Calculated properties

Crystal; Symmetry; System; Theory; Result
K2LiGaAs2; Cmce; (110) surface, 9.6 Å film; DFT-HSE06; conduction band minimum below the vacuum level 2.0 eV
NiRh₄Si₂; R3̄m, rhombohedral; (0001) slab, 13.1 Å film; vdW-DF-C09; magnetic moment per atom 0.1 μ_B/atom